Computed values

Compound, Space group, Theory, Result
FeSeS, "P21/c, monoclinic", PET-OMat-S (machine-learned potential), volume 15.1 Å³/atom
perovskite rubidium copper trifluoride, "I4/mcm, tetragonal", hybrid DFT (HSE06), elastic constant C44 24.05 GPa; highest zone-centre vibration of the computed cell 519.3 cm⁻¹; Poisson's ratio (Hill average) 0.233; longitudinal speed of sound in a polycrystal 3.817 km/s; transverse speed of sound in a polycrystal 2.252 km/s; elastic Debye temperature 300.2 K